DFT results

At the r²SCAN+rVV10 level, TiCl4 adsorbed on hydroxylated bixbyite Y2O3(111), with 3.1 bridging OH per nm² (coverage 0.52 per nm², reacted: split into TiCl3 (on O and Y) and Cl (on Y), 1 Ti-Cl bond opened) (remark: not checked against measurements; other products may be lower) shows a reactive adsorption energy relative to the gas-phase molecule (negative = exothermic) of -5.02 eV.
At the LAK + Landauer transport level, the Σ75 (7-51)[11-2] symmetric tilt grain boundary in fcc Al (remark: the same calculation in r2SCAN missed its lab check) shows a resistance-area product of 0.376 fΩ m², a mean electron reflection probability of 33.7 % and an area-normalized Landauer conductance of 0.8975 ×10¹⁵ S/m².